1. C5H9Br4Hg2NO2 (P1), on the lattice of C5H9Cl4Hg2NO2: LDA mean electron effective mass 0.73 m_e
2. Zn3SiO2F6 (P-3m1): LDA mean electron effective mass 0.49 m_e
3. Mg2SiTe4 (I-42m): r²SCAN mean electron effective mass 0.64 m_e
4. Sn3S4Se2, sheet: r²SCAN (remark: doubtful) mean electron effective mass 0.35 m_e
5. Cs2ScI5 (P4/mmm), +0.75% uniaxial strain along [001]: HSE06 (remark: doubtful) mean electron effective mass 2.39 m_e
6. h-boron nitride (P63/mmc), -3% biaxial strain in the (0001) plane: LDA mean electron effective mass 0.48 m_e
7. C3F3BrN2S3 (P21/m): rVV10 mean electron effective mass 3.08 m_e
8. rubidium tetrachloroaurate (RbAuCl4) (P21/c): optB88-vdW mean electron effective mass 0.92 m_e
9. Li5NI2 (Immm), on the lattice of Li5NBr2: r²SCAN mean electron effective mass 0.39 m_e
10. lanthanum oxyorthosilicate (La2SiO5) (C2/c): r²SCAN mean electron effective mass 0.79 m_e
11. indium vanadate (InVO4) (I41/a), on the lattice of ScVO4: r²SCAN mean electron effective mass 1.27 m_e
12. CO2 (C2/c): EV93 mean electron effective mass 0.72 m_e